Relaxed structures from a DFT study of atomic H adsorbed on Al/Ni-terminated NiAl(110) precovered with 12.8 H per nm²

They can include metastable forms and reference structures, such as a clean host or a free molecule. Learned potentials proposed many of the starting structures, and made any amorphous part.

A slab (Al32H13Ni32), relaxed in rev-vdW-DF2 with the first 32 atoms held:
77
Lattice="9.9787 0 0 -3.3262 9.408 0 0 0 20" pbc="T T F"
Ni 0 0 6
Al 2.495 0 6
Ni 4.989 0 6
Al 7.484 0 6
Al -0.832 2.352 6
Ni 1.663 2.352 6
Al 4.158 2.352 6
Ni 6.652 2.352 6
Ni -1.663 4.704 6
Al 0.832 4.704 6
Ni 3.326 4.704 6
Al 5.821 4.704 6
Al -2.495 7.056 6
Ni 0 7.056 6
Al 2.495 7.056 6
Ni 4.989 7.056 6
Al 0.832 1.176 8.037
Ni 3.326 1.176 8.037
Al 5.821 1.176 8.037
Ni 8.316 1.176 8.037
Ni 0 3.528 8.037
Al 2.495 3.528 8.037
Ni 4.989 3.528 8.037
Al 7.484 3.528 8.037
Al -0.832 5.88 8.037
Ni 1.663 5.88 8.037
Al 4.158 5.88 8.037
Ni 6.653 5.88 8.037
Ni -1.663 8.232 8.037
Al 0.832 8.232 8.037
Ni 3.326 8.232 8.037
Al 5.821 8.232 8.037
Ni 0.006 7.037 10.046
Al 2.494 7.073 10.014
Ni 4.987 7.06 10.049
Al 7.482 7.054 9.997
Al -0.872 9.391 10.002
Al 7.447 0.016 10.071
Ni 9.954 0.031 10.082
Ni 4.954 0.056 10.123
Al -0.832 2.357 10.111
Ni 1.655 2.356 10.135
Al 4.161 2.369 10.095
Al 0.853 4.692 10.07
Ni 3.337 4.695 10.071
Al 5.839 4.697 10.071
Ni 8.31 4.679 10.074
Ni 6.66 2.364 10.162
Ni 3.089 0.991 12.048
Ni 1.735 5.964 12.028
Ni 6.74 5.972 12.031
Ni -1.707 8.17 12.024
Al -0.766 5.894 12.082
Al 4.212 5.914 12.079
Al 0.773 8.216 12.105
Ni 3.23 8.189 12.09
Al 5.774 8.212 12.079
Al 0.641 1.242 12.174
Al 5.602 1.255 12.194
Al 2.754 3.45 12.18
Al 7.724 3.463 12.193
Ni 8.081 0.955 12.288
Ni 0.314 3.74 12.314
Ni 5.292 3.784 12.337
H 2.076 0.04 12.994
H 2.761 6.871 13.042
H 7.246 7.251 13.022
H 6.842 0.097 13.092
H 1.535 4.637 13.059
H 6.522 4.662 13.087
H 9.216 0.392 13.249
H 3.032 2.035 13.246
H 7.893 2.13 13.341
H -0.838 4.316 13.254
H 4.132 4.358 13.266
H 0.535 2.545 13.357
H 5.449 2.554 13.359

A slab (Al32H13Ni32), relaxed in rev-vdW-DF2 with the first 32 atoms held:
77
Lattice="9.9787 0 0 -3.3262 9.408 0 0 0 20" pbc="T T F"
Ni 0 0 6
Al 2.495 0 6
Ni 4.989 0 6
Al 7.484 0 6
Al -0.832 2.352 6
Ni 1.663 2.352 6
Al 4.158 2.352 6
Ni 6.652 2.352 6
Ni -1.663 4.704 6
Al 0.832 4.704 6
Ni 3.326 4.704 6
Al 5.821 4.704 6
Al -2.495 7.056 6
Ni 0 7.056 6
Al 2.495 7.056 6
Ni 4.989 7.056 6
Al 0.832 1.176 8.037
Ni 3.326 1.176 8.037
Al 5.821 1.176 8.037
Ni 8.316 1.176 8.037
Ni 0 3.528 8.037
Al 2.495 3.528 8.037
Ni 4.989 3.528 8.037
Al 7.484 3.528 8.037
Al -0.832 5.88 8.037
Ni 1.663 5.88 8.037
Al 4.158 5.88 8.037
Ni 6.653 5.88 8.037
Ni -1.663 8.232 8.037
Al 0.832 8.232 8.037
Ni 3.326 8.232 8.037
Al 5.821 8.232 8.037
Ni 6.654 2.316 10.043
Al -0.832 2.357 9.998
Ni 1.652 2.352 10.035
Al 0.79 4.7 10.002
Al 5.777 4.678 10.014
Al 2.539 0.016 10.105
Al 4.145 2.333 10.061
Ni 3.298 4.726 10.133
Ni 8.275 4.747 10.113
Al -2.479 7.076 10.103
Ni 0.014 7.09 10.14
Al 2.511 7.059 10.098
Ni 5 7.063 10.137
Ni -3.307 9.405 10.074
Ni 1.688 9.388 10.053
Al 4.192 9.387 10.067
Ni 8.412 1.265 12.03
Ni -0.111 3.533 12.028
Al 0.903 1.194 12.072
Al 5.897 1.181 12.064
Al 2.451 3.535 12.097
Ni 4.938 3.517 12.099
Al 7.441 3.51 12.087
Ni 1.446 5.696 12.054
Ni 6.433 5.702 12.05
Al -1.001 5.934 12.168
Al 3.988 5.945 12.182
Al 1.111 8.135 12.185
Al 6.089 8.142 12.188
Ni 3.385 1.32 12.285
Ni -1.342 8.421 12.314
Ni 3.658 8.459 12.334
H -0.532 2.194 13
H 0.942 4.416 13.012
H 5.981 4.436 13.046
H 4.635 2.129 13.085
H -0.068 9.243 13.107
H 4.879 9.344 13.073
H 2.293 2.01 13.247
H -2.493 9.01 13.25
H 1.329 6.712 13.267
H 6.314 6.72 13.263
H 2.497 9.023 13.258
H -1.168 7.208 13.361
H 3.839 7.237 13.365

A slab (Al32H13Ni32), relaxed in rev-vdW-DF2 with the first 32 atoms held:
77
Lattice="9.9787 0 0 -3.3262 9.408 0 0 0 20" pbc="T T F"
Ni 0 0 6
Al 2.495 0 6
Ni 4.989 0 6
Al 7.484 0 6
Al -0.832 2.352 6
Ni 1.663 2.352 6
Al 4.158 2.352 6
Ni 6.652 2.352 6
Ni -1.663 4.704 6
Al 0.832 4.704 6
Ni 3.326 4.704 6
Al 5.821 4.704 6
Al -2.495 7.056 6
Ni 0 7.056 6
Al 2.495 7.056 6
Ni 4.989 7.056 6
Al 0.832 1.176 8.037
Ni 3.326 1.176 8.037
Al 5.821 1.176 8.037
Ni 8.316 1.176 8.037
Ni 0 3.528 8.037
Al 2.495 3.528 8.037
Ni 4.989 3.528 8.037
Al 7.484 3.528 8.037
Al -0.832 5.88 8.037
Ni 1.663 5.88 8.037
Al 4.158 5.88 8.037
Ni 6.653 5.88 8.037
Ni -1.663 8.232 8.037
Al 0.832 8.232 8.037
Ni 3.326 8.232 8.037
Al 5.821 8.232 8.037
Ni 5.051 7.007 10.017
Al -2.464 7.056 10.009
Al -0.882 9.387 9.993
Al 4.101 9.366 10.047
Ni 9.935 0.024 10.13
Ni 4.934 0.05 10.102
Ni 6.658 2.342 10.139
Al -0.833 2.357 10.1
Ni 1.648 2.369 10.111
Al 4.157 2.37 10.097
Ni -1.653 4.692 10.085
Al 0.861 4.695 10.079
Ni 3.34 4.715 10.069
Al 5.852 4.67 10.075
Ni 0.04 7.039 10.056
Al 2.529 7.088 10.054
Ni 3.062 1.036 11.987
Ni 1.749 5.958 12.034
Ni 6.739 5.963 12.019
Ni 8.125 0.993 12.053
Al -0.756 5.903 12.088
Al 4.241 5.904 12.068
Ni -1.732 8.214 12.089
Al 0.782 8.239 12.098
Al 5.78 8.197 12.086
Al 5.638 1.237 12.176
Al 0.645 1.255 12.178
Al 7.75 3.428 12.199
Al 2.751 3.464 12.173
Ni 5.315 3.743 12.352
Ni 0.31 3.761 12.352
Ni 3.189 8.253 12.355
H -2.219 6.882 13.023
H -0.68 9.174 13.003
H 1.537 4.642 13.083
H 6.542 4.63 13.073
H 2.874 6.747 13.068
H 4.466 9.098 13.08
H 2.989 2.022 13.226
H 7.972 1.998 13.272
H -0.853 4.331 13.278
H 4.141 4.33 13.259
H 2.149 9.033 13.309
H 0.51 2.538 13.376
H 5.489 2.508 13.376

A slab (Al32H13Ni32), relaxed in rev-vdW-DF2 with the first 32 atoms held:
77
Lattice="9.9787 0 0 -3.3262 9.408 0 0 0 20" pbc="T T F"
Ni 0 0 6
Al 2.495 0 6
Ni 4.989 0 6
Al 7.484 0 6
Al -0.832 2.352 6
Ni 1.663 2.352 6
Al 4.158 2.352 6
Ni 6.652 2.352 6
Ni -1.663 4.704 6
Al 0.832 4.704 6
Ni 3.326 4.704 6
Al 5.821 4.704 6
Al -2.495 7.056 6
Ni 0 7.056 6
Al 2.495 7.056 6
Ni 4.989 7.056 6
Al 0.832 1.176 8.037
Ni 3.326 1.176 8.037
Al 5.821 1.176 8.037
Ni 8.316 1.176 8.037
Ni 0 3.528 8.037
Al 2.495 3.528 8.037
Ni 4.989 3.528 8.037
Al 7.484 3.528 8.037
Al -0.832 5.88 8.037
Ni 1.663 5.88 8.037
Al 4.158 5.88 8.037
Ni 6.653 5.88 8.037
Ni -1.663 8.232 8.037
Al 0.832 8.232 8.037
Ni 3.326 8.232 8.037
Al 5.821 8.232 8.037
Ni 0.002 7.019 10.043
Al 2.495 7.061 9.997
Ni 4.979 7.056 10.035
Al -0.875 9.382 10.014
Al 4.117 9.404 10.002
Ni 4.949 0.042 10.113
Ni 9.951 0.022 10.133
Al -0.815 2.355 10.098
Ni 1.674 2.359 10.137
Al 4.173 2.371 10.103
Ni 6.667 2.386 10.14
Ni -1.637 4.684 10.053
Al 0.867 4.683 10.067
Ni 3.347 4.7 10.074
Al 5.867 4.72 10.104
Al 7.472 7.038 10.06
Ni 1.763 5.968 12.028
Ni 3.217 8.234 12.026
Ni 3.107 0.997 12.051
Ni 8.099 0.99 12.053
Al -0.754 5.885 12.064
Al 4.231 5.896 12.071
Ni -1.713 8.22 12.097
Al 0.79 8.213 12.088
Al 5.778 8.238 12.097
Al 0.662 1.24 12.182
Al 5.653 1.229 12.168
Al 2.764 3.437 12.188
Al 7.765 3.429 12.185
Ni 5.312 3.715 12.311
Ni 0.333 3.754 12.332
Ni 6.712 6.023 12.283
H 2.801 6.894 13
H -0.671 9.138 13.047
H 4.271 9.118 13.012
H 6.587 4.539 13.107
H 1.555 4.638 13.072
H -2.015 6.831 13.085
H 4.163 4.308 13.247
H 5.622 6.712 13.247
H 2.989 2.015 13.263
H 7.984 2.005 13.267
H -0.826 4.319 13.258
H 0.512 2.534 13.364
H 5.482 2.505 13.36

A slab (Al32H13Ni32), relaxed in rev-vdW-DF2 with the first 32 atoms held:
77
Lattice="9.9787 0 0 -3.3262 9.408 0 0 0 20" pbc="T T F"
Ni 0 0 6
Al 2.495 0 6
Ni 4.989 0 6
Al 7.484 0 6
Al -0.832 2.352 6
Ni 1.663 2.352 6
Al 4.158 2.352 6
Ni 6.652 2.352 6
Ni -1.663 4.704 6
Al 0.832 4.704 6
Ni 3.326 4.704 6
Al 5.821 4.704 6
Al -2.495 7.056 6
Ni 0 7.056 6
Al 2.495 7.056 6
Ni 4.989 7.056 6
Al 0.832 1.176 8.037
Ni 3.326 1.176 8.037
Al 5.821 1.176 8.037
Ni 8.316 1.176 8.037
Ni 0 3.528 8.037
Al 2.495 3.528 8.037
Ni 4.989 3.528 8.037
Al 7.484 3.528 8.037
Al -0.832 5.88 8.037
Ni 1.663 5.88 8.037
Al 4.158 5.88 8.037
Ni 6.653 5.88 8.037
Ni -1.663 8.232 8.037
Al 0.832 8.232 8.037
Ni 3.326 8.232 8.037
Al 5.821 8.232 8.037
Al 2.47 0.003 10.005
Al 0.895 4.744 10.035
Ni 4.971 7.033 10.046
Al 7.474 7.035 9.985
Ni -0.006 7.067 10.03
Ni 6.645 9.393 10.035
Ni 4.98 0.039 10.126
Al 7.468 0.015 10.099
Al 9.144 2.345 10.104
Al 4.159 2.35 10.113
Ni -1.632 4.68 10.08
Ni 3.366 4.674 10.082
Al 5.854 4.688 10.066
Al 2.488 7.051 10.064
Ni 1.654 2.38 10.153
Ni 6.653 2.358 10.171
Ni -1.754 8.19 11.948
Ni 6.744 5.941 12.045
Ni 3.031 0.984 12.128
Al 0.625 1.178 12.103
Ni 0.217 3.704 12.052
Al -0.777 5.908 12.067
Al 4.213 5.902 12.081
Al 0.774 8.237 12.085
Ni 3.261 8.206 12.11
Al 5.78 8.205 12.069
Al 5.638 1.226 12.197
Al 2.704 3.41 12.198
Al 7.714 3.437 12.203
Ni 5.231 3.74 12.303
Ni 1.69 5.997 12.273
Ni 8.114 0.981 12.4
H 1.439 4.436 13.014
H -2.231 6.918 12.989
H -0.753 9.062 13.018
H 6.483 4.615 13.062
H 2.941 6.824 13.098
H 6.904 0.067 13.154
H -0.809 4.112 13.206
H 9.321 0.508 13.325
H 2.856 2.006 13.341
H 5.386 2.531 13.345
H 4.105 4.313 13.261
H 0.594 6.647 13.255
H 7.803 2.134 13.427

A slab (Al32H12Ni32), relaxed in rev-vdW-DF2 with the first 32 atoms held:
76
Lattice="9.9787 0 0 -3.3262 9.408 0 0 0 20" pbc="T T F"
Ni 0 0 6
Al 2.495 0 6
Ni 4.989 0 6
Al 7.484 0 6
Al -0.832 2.352 6
Ni 1.663 2.352 6
Al 4.158 2.352 6
Ni 6.652 2.352 6
Ni -1.663 4.704 6
Al 0.832 4.704 6
Ni 3.326 4.704 6
Al 5.821 4.704 6
Al -2.495 7.056 6
Ni 0 7.056 6
Al 2.495 7.056 6
Ni 4.989 7.056 6
Al 0.832 1.176 8.037
Ni 3.326 1.176 8.037
Al 5.821 1.176 8.037
Ni 8.316 1.176 8.037
Ni 0 3.528 8.037
Al 2.495 3.528 8.037
Ni 4.989 3.528 8.037
Al 7.484 3.528 8.037
Al -0.832 5.88 8.037
Ni 1.663 5.88 8.037
Al 4.158 5.88 8.037
Ni 6.653 5.88 8.037
Ni -1.663 8.232 8.037
Al 0.832 8.232 8.037
Ni 3.326 8.232 8.037
Al 5.821 8.232 8.037
Ni 5.002 7.037 10.044
Al -2.488 7.068 10.008
Al 2.497 7.065 10.015
Al -0.879 9.397 10.014
Al 4.104 9.393 10.011
Ni 4.949 0.034 10.144
Ni 9.929 0.052 10.117
Al -0.83 2.376 10.099
Ni 1.664 2.369 10.127
Al 4.165 2.364 10.101
Ni 6.655 2.36 10.143
Al 0.845 4.697 10.081
Ni 3.323 4.695 10.06
Al 5.84 4.686 10.075
Ni 8.31 4.705 10.077
Ni 0.011 7.052 10.058
Ni 8.099 0.996 12.047
Ni 1.747 5.973 12.036
Ni 6.736 5.977 12.023
Ni 3.106 1.001 12.052
Al -0.766 5.906 12.092
Al 4.222 5.892 12.064
Ni -1.735 8.204 12.085
Al 0.779 8.223 12.138
Ni 3.249 8.208 12.093
Al 5.775 8.22 12.078
Al 5.635 1.248 12.194
Al 0.65 1.251 12.168
Al 7.754 3.448 12.198
Al 2.762 3.453 12.18
Ni 0.333 3.756 12.354
Ni 5.332 3.769 12.354
H 2.129 0.055 13.027
H 2.783 6.872 13.028
H 7.232 7.235 13.046
H 4.314 9.126 13.033
H 1.552 4.645 13.081
H 6.554 4.661 13.084
H 3.057 2.042 13.249
H 7.988 2.01 13.261
H -0.843 4.325 13.273
H 4.152 4.346 13.262
H 0.524 2.521 13.374
H 5.511 2.538 13.378
